First-principles data

At the DFT (PBE) level, LuBiO4 in R-3m shows a modulus of rigidity (G) of 67 GPa and a tensile modulus of 175 GPa.